Computed values

CaWO4 (C2/m) by r²SCAN -> calculated least direct gap 5.04 eV
α-CF<sub>4</sub> by rev-vdW-DF2 -> net moment 0.00 μB/atom
Cs<sub>3</sub>ScP<sub>2</sub>O<sub>8</sub> (P-3m1) by G0W0 with spin-orbit coupling -> calculated band gap 7.62 eV
Al2SiO5 (Pnnm), temperature: 300, grain: 20, mass of: Al, mass: 9.0 by Boltzmann equation in r2SCAN, with Al's mass set to 9 -> mean lattice thermal conductivity at 300 K by the Boltzmann equation in r2SCAN, with one element's mass changed 13.43 W/(m K), lattice thermal conductivity in its best direction at 300 K by the Boltzmann equation in r2SCAN, with one element's mass changed 16.31 W/(m K), lattice thermal conductivity in its worst direction at 300 K by the Boltzmann equation in r2SCAN, with one element's mass changed 8.42 W/(m K), ratio of the best direction's lattice thermal conductivity to the worst's at 300 K by the Boltzmann equation in r2SCAN, with one element's mass changed 1.94, mean lattice thermal conductivity with one isotope of each element at 300 K by the Boltzmann equation in r2SCAN, with one element's mass changed 13.53 W/(m K), mean width of the phonons, as a share of their frequency, at 300 K by the Boltzmann equation in r2SCAN, with one element's mass changed 1.39 %
NbLi<sub>6</sub>Se<sub>4</sub>I<sub>3</sub> (R3), temperature: 300 by Boltzmann equation in PET-MAD, on a structure that the potential relaxed and DFT didn't -> mean lattice thermal conductivity at 300 K by the Boltzmann equation in a learned potential 1.78 W/(m K), lattice thermal conductivity in its best direction at 300 K by the Boltzmann equation in a learned potential 1.83 W/(m K), lattice thermal conductivity in its worst direction at 300 K by the Boltzmann equation in a learned potential 1.75 W/(m K), ratio of the best direction's lattice thermal conductivity to the worst's at 300 K by the Boltzmann equation in a learned potential 1.05, mean lattice thermal conductivity with one isotope of each element at 300 K by the Boltzmann equation in a learned potential 1.79 W/(m K), mean width of the phonons, as a share of their frequency, at 300 K by the Boltzmann equation in a learned potential 3.47 %
AlGa<sub>2</sub>InS<sub>4</sub> (P3m1) by r²SCAN -> volume 23.7 Å³/atom
AlReO4 (I-4m2) by r²SCAN -> least plasma energy over polarisations 0.06 eV, ratio of the second-greatest to the greatest of the three principal plasma energies 1, share of sunlight that a flat surface absorbs 56 %, transmittance of daylight through a film 10 nm thick 94 %, plasmonic quality −ε1/ε2 at 633 nm 0.00, reflectance at 633 nm 46 %
HfTa8Pt8AuGa9 (P31m), temperature: 300 by Boltzmann equation in PET-MAD, on a structure that the potential relaxed and DFT didn't -> share of the heat-carrying phonons' scattering that is by four-phonon collisions at 300 K by the Boltzmann equation in a learned potential 3.9 %, free path beyond which half of the heat is carried at 300 K by the Boltzmann equation in a learned potential 177.9 nm, lattice thermal conductivity along a at 300 K by the Boltzmann equation in a learned potential 13.20 W/(m K), lattice thermal conductivity along b at 300 K by the Boltzmann equation in a learned potential 13.20 W/(m K), lattice thermal conductivity along c at 300 K by the Boltzmann equation in a learned potential 13.49 W/(m K)
(111)-oriented Ca<sub>4</sub>LiNaSb<sub>2</sub>O<sub>2</sub> surface (I4/mmm) by r2SCAN+rVV10 -> surface energy 1.09 J/m2
LiNa<sub>2</sub>Cl<sub>2</sub> (P-3m1) by r2SCAN+rVV10 -> density 1.79 g/cm³, energy above competing phases 56 meV/atom, cohesive energy 2.96 eV/atom, states at Fermi level 0.11 per eV per atom
SrSb<sub>3</sub> (C2/m) by HSE06 with spin-orbit coupling -> band gap by HSE06 with spin-orbit coupling 0.00 eV, inversion energy by HSE06 (negative if inverted) -0.62 eV, topological band gap by HSE06 0.00 eV
Ag2Ge2Sb2Se5S (Pc) by MPB, on r2SCAN with the gap of HSE06 -> least pitch of two waveguides at 1550 nm 886 nm
Sc<sub>3</sub>Ca<sub>4</sub>N<sub>5</sub> (Immm) by r²SCAN -> volume 16.7 Å³/atom
Mo<sub>2</sub>I (P-3m1) by G0W0@r2SCAN -> lifetime of electrons at 2 eV by G0W0 4.0 fs, inelastic mean free path of electrons at 2 eV by G0W0 1.9 nm, inelastic mean free path of electrons at 5 eV by G0W0 1.1 nm, lifetime of holes at 2 eV by G0W0 5.2 fs, inelastic mean free path of holes at 2 eV by G0W0 1.8 nm
trigonal Rb3KBa2Cu2 (#156) by r²SCAN -> shear modulus 2 GPa, Young's modulus 6 GPa
Fe<sub>2</sub>ZnCuS<sub>4</sub> (I-42m) by r²SCAN -> energy above competing phases 48 meV/atom, states at Fermi level 0.63 per eV per atom
AlS (Pnnm) by r²SCAN -> shear modulus 20 GPa, Young's modulus 52 GPa
Mg3VS4 (I4/mmm) by r2SCAN+rVV10 -> largest atomic moment 2.45 μB, magnetisation 0.00 T, lead of parallel spins over the best other order -63 meV per magnetic atom
(131)-oriented Nb<sub>2</sub>YN<sub>4</sub> surface (Cmcm) by r²SCAN -> surface energy 1.47 J/m2
CuCaLiSiS<sub>4</sub> (Pc) by r2SCAN, of the electrons alone, at long wavelengths -> birefringence 0.014, refractive index 2.237
(110)-oriented AlInNa<sub>2</sub>Ge<sub>4</sub> surface (Cc) by r2SCAN+rVV10 (remark: may be polar) -> surface energy 0.82 J/m2
SbAsS<sub>3</sub> (Pnma) by r2SCAN+rVV10 -> volume 23.3 Å³/atom
MgAs<sub>2</sub>Te<sub>4</sub> (R-3m) by HSE06 -> calculated band gap 0.71 eV
tetragonal TmOs2Si2 (I4/mmm, no. 139) by phonons alone in r2SCAN, at 300 K -> mean free path of electrons at 300 K in r2SCAN 6.6 nm
Cu<sub>2</sub>GeO<sub>3</sub> (P-1), temperature: 300 by r²SCAN (remark: without scattering by electrons) -> lattice thermal conductivity in its best direction at 300 K by the Boltzmann equation in r2SCAN 7.47 W/(m K), mean lattice thermal conductivity with one isotope of each element at 300 K by the Boltzmann equation in r2SCAN 5.37 W/(m K), lattice thermal conductivity along a at 300 K by the Boltzmann equation in r2SCAN 6.55 W/(m K), lattice thermal conductivity along b at 300 K by the Boltzmann equation in r2SCAN 7.36 W/(m K), lattice thermal conductivity along c at 300 K by the Boltzmann equation in r2SCAN 2.19 W/(m K)
ordered Mg<sub>0.5</sub>Zn<sub>0.5</sub>S (P-4m2), temperature: 300, grain: 20 by Boltzmann equation in PET-MAD, on a structure that the potential relaxed and DFT didn't -> mean lattice thermal conductivity in grains of 20 nm at 300 K by the Boltzmann equation in a learned potential 4.90 W/(m K)
Zn<sub>2</sub>Cu<sub>4</sub>Sr (P2<sub>1</sub>/c) by r²SCAN -> bulk modulus 77 GPa
Mg<sub>2</sub>YKSe<sub>4</sub> (P-3m1), temperature: 300 by r²SCAN -> lattice thermal conductivity along c at 300 K by the Boltzmann equation in r2SCAN 2.51 W/(m K)
HfGeO4 (I41/a) by r2SCAN+rVV10 -> energy of formation -2.90 eV/atom
TiCrN<sub>2</sub> (R-3m) by r²SCAN -> shear modulus 193 GPa, Young's modulus 471 GPa
Nb<sub>2</sub>SrSe<sub>4</sub> (Pbcm), temperature: 600, bands: hse06, carriers: holes, doping: 19 by strained cells' levels (r2SCAN, without spin-orbit coupling) -> holes' deformation potential 2.8 eV
Ti2B2N (R-3m) by r²SCAN -> density 4.88 g/cm³, energy above competing phases 72 meV/atom, cohesive energy 6.68 eV/atom, states at Fermi level 0.34 per eV per atom